First-principles data

Q: What does RPBE at r²SCAN's lattice give for a carbon–tantalum defect pair (C_O–Ta_Hf) in ferroelectric orthorhombic HfO2 (charge +3, at a 3-fold site of O, C1 symmetry)?
A: The average distance between the defect C atom and 2 neighboring O atoms is 1.508 Å.

Q: What does RPBE//rev-vdW-DF2 give for the surface reaction Al(N(CH3)2)3* -> Al(N(CH3)2)2* + N(CH3)2* on RuAl(100) with Al termination, precovered with 11.2 F per nm² (1.61 nm² cell) (remark: the layer rearranges into a higher form than its reference, and a lower one may exist; the barrier may be too high, as the path starts above the reactants' lowest state; the search may have missed a lower arrangement of the layer)?
A: The reaction barrier measured from the adsorbed reactant is 0.37 eV.

Task: estimate the harmonic transition-state theory on rev-vdW-DF2 result for the reaction Al(CH3CH(CH2)CH3)3* → Al(CH3CH(CH2)CH3)2* + CH3CH(CH2)CH3* on Al/Ni-terminated NiAl(110) precovered with 1.8 dmap per nm² (1.64 nm² cell, dmap: 1-dimethylamino-2-propoxide) (remark: this method missed its lab check on clean surfaces' barriers; the layer rearranges into a higher form than its reference, and a lower one may exist; the search may have missed a lower arrangement of the layer; any barrier to entering the layer is left out; may be too fast, as any rise to the separated fragments isn't counted).
Answer: log10 γ (reaction probability per gas-phase collision with the surface, no blocking by the layer, 300 °C) -8.3

Q: What does rev-vdW-DF2 give for the reaction Si2Cl6* → 2 SiCl3* on Co/Si-terminated CoSi(100) precovered with 13.7 Si per nm² (1.17 nm² cell) (remark: this method missed its lab check on clean surfaces' barriers; the barrier may be too low, as DFT didn't follow the whole path; DFT didn't follow the whole path)?
A: The reaction barrier measured from the adsorbed reactant is 0.54 eV and the Ea,app (from the gas-phase reactant) is -0.07 eV.

Q: What does rev-vdW-DF2 give for the decomposition of chemisorbed or physisorbed SiI3N(CH3)2 to surface-bound SiI2N(CH3)2 and I on Si/Ti-terminated Ti5Si3(0001) (remark: this method missed its lab check; the program warned about an electronic state; it probably has a faster way to split; the saddle is mainly another motion than the bond's breaking)?
A: The reaction barrier measured from the adsorbed reactant is 0.03 eV and the Ea,app (from the gas-phase reactant) is -1.97 eV.

Q: What does DD-r²SCAN give for a nitrogen–vacancy defect pair (N_C–V_C) in 4H-SiC (space group P63mc, No. 186) (on the hexagonal site of C and the quasi-cubic site of C, net spin 1 μB at charge 0 and 0 μB at charge -1) (remark: such values missed their lab check)?
A: The full width at half maximum of the emission band at 0 K for electron capture at charge 0 is 0.42 eV and the emission FWHM at 0 K for hole capture in charge state -1 is 0.39 eV.

Task: estimate the hybrid DFT (HSE06) result for interstitial H in amorphous In-Hf oxide (In:Hf = 5:1) (remark: a learned potential made the glass; not checked against measurements; the RPA puts such levels lower in energy).
Answer: std. dev. over samples of the (+1/-1) CTL (lowest-energy site per charge state, hydride sites only at charge -1) 0.11 eV

Task: estimate the hybrid DFT (HSE06) result for Os on Ti's site in rutile TiO2 (space group P42/mnm) (charge +2, spin 1, about C2h symmetry, nucleus: Ti with 6 O at 1.84 to 2.09 Å, 3.05 Å from the atom with the most spin, mean of 2 alike).
Answer: Voronoi spin population of the atom 0.007 electrons, Ns↑ − Ns↓ in the atom's PAW sphere 0.003 electrons, local p-channel spin population (PAW-sphere projection) 0.004 electrons and d contribution to the site's PAW-sphere spin magnetisation 0.002 electrons

Q: What does HISS give for OH-decorated Ge dangling bond with three Ge back-bonds near the HfO2/Ge(001) interface (0.6 Å into the Ge from interface 2, the lower (001) face of Ge against HfO2) (remark: one site in one model; the site was built around H, so may be tight; a lower structure may be missing; the passivant also bonds to other atoms; a nearby site is lower; a lower state of another sort isn't counted; its depth differs with its charge; not checked against measurements)?
A: The binding energy of OH at the defect relative to a free OH radical (positive if bound), same charge 0 before and after is 4.33 eV, the energy released on binding a free OH radical, EF at the VBM of Ge is 4.33 eV, the binding energy (positive if bound) relative to a free OH radical, Fermi level at mid-gap of Ge is 4.12 eV and the OH binding energy vs. the free radical, positive when bound, EF at the Ge CBM is 3.65 eV.

Q: What does r²SCAN on HSE06 geometries give for manganese replacing gallium in β-Ga2O3 (charge -1, spin 5/2, on the Ga site with 6 O at a mean 2.00 Å, about Cs symmetry, nucleus: Ga with 6 O at 1.89 to 2.10 Å, 3.05 Å from the atom with the most spin, mean of 2 alike) (remark: the isotropic part lacks core polarization; in a test radical the isotropic part was over 25% off the all-electron value)?
A: The gallium-69 contact hyperfine constant is 8.65 MHz and the b(⁶⁹Ga) (axial hf term, A∥ = a + 2b) is 0.57 MHz.

Q: What does CCSD(T)//ωB97X-D3(BJ) give for gaseous GaF3(NHMe2) (name: (dimethylamine)trifluorogallium) (remark: not checked against measurements)?
A: The IE_v is 12.26 eV, the adiabatic ionization potential (cation consists of loosely bound fragments) is 9.71 eV, the EA_ad (anion is a loosely bound fragment complex) is 0.26 eV and the VDE of the anion (dissociated into weakly bound fragments) is 3.58 eV.

Q: What does PBEsol on HSE06 geometries give for a calcium–chlorine defect pair (Ca_Zr–Cl_O) in monoclinic ZrO2 (charge 0, spin 1/2, on the O site with 3 Zr at a mean 2.09 Å, about C1 symmetry, nucleus: Zr with 6 O at 2.06 to 2.19 Å and 1 Cl at 2.48 Å, 4.42 Å from the atom with the most spin) (remark: this charge is never the stable one; the isotropic part is numerically unsure by about 3 MHz; the isotropic part lacks core polarization)?
A: The isotropic component of the ⁹¹Zr hyperfine tensor is -2.25 MHz.

Q: What does DFT (r2SCAN) give for Hg-doped GaAs (F-43m, 3.4×10²⁰ cm⁻³, 1.56% of Ga sites substituted) (periodic array of neutral dopants, at the undoped r2SCAN lattice) (remark: not checked against measurements)?
A: The theoretical strain-induced band-gap shift (dopant lattice strain only) is -0.027 eV.

Q: What does hybrid DFT (HSE06) give for a nickel interstitial defect in corundum (Al2O3) (net spin 1 μB at charge +1 and 0 μB at charge 0)?
A: The ΔQ in the one-dimensional configuration coordinate diagram (+1/0) is 6.51 amu^½ Å and the largest shift in atomic position between the relaxed +1 and 0 charge states is 0.78 Å.

Task: estimate the RPBE on r²SCAN geometries result for the recoil ejection of AlCl from the surface of (110)-oriented aluminum with 13.3 × 10¹⁴ chlorine atoms/cm² added to its bare surface (kick along the outward normal to the group fragment of 1 Al and 1 Cl as a whole with ligands that it shared with its neighbours, which has 6 Al-Al and 1 Cl-Al bonds to the surface and whose Al lies 5.69 Å below the highest atom, 0.90 nm² cell at 0 K) (remark: the same calculation in r2SCAN missed its lab check on differences between elements' cohesive energies).
Answer: frozen-atom removal energy (to take neutral fragment of 1 Al and 1 Cl far away with every atom frozen) 3.04 eV

Task: estimate the DFT (r2SCAN) result for F trapped at a vacancy of N in NbN (space group P-6m2) (remark: not checked against measurements).
Answer: log10 of the vacancy concentration per host atom required to trap 50% of the F at 100 °C -53.0, log10 of the vacancy concentration per host atom required to trap 50% of the F at 400 °C -29.7 and log10 of the vacancy concentration per host atom required to trap 50% of the F at 800 °C -19.0